Simulation summary

Ba₂TiPdO₆ (Fm3̄m)
functional: r2SCAN
computed E_g: 0.83 eV